{"formula": "VWO4", "sg": "I41md", "xc": "r²SCAN", "remark": "doubtful", "ΔE_mix vs. P42/mnm VO2 and P42/mnm WO2 [meV/atom]": -41.44}